DFT results

monoclinic HfO2 in P21/c, #14, strontium on the hafnium site, charge -1, spin 1/2, about C1 symmetry, nucleus: Hf with 7 O at 2.03 to 2.28 Å, 3.89 Å from the atom with the most spin by DD-PBE0 on HSE06 geometries (remark: this charge is never the stable one; the isotropic part lacks core polarization) -> Hf-177 isotropic HFCC 7.28 MHz, axial part (A∥ − A_iso)/2 of the ¹⁷⁷Hf hyperfine tensor 3.34 MHz